compound; functional; remark; ΔH_diss(298 K) of the bond [kJ mol⁻¹]; ΔG_rxn at 298 K and 1 bar [kJ mol⁻¹]; ΔG_rxn at 500 K and 1 bar [kJ mol⁻¹]; ΔG_rxn at 700 K and 1 bar [kJ mol⁻¹]
gas-phase reaction AlBr3(OMe2) → AlBr3 + Me2O; ωB97M-V//PBE0-D3(BJ); this method missed its lab check; 131.5; 85; 52; 20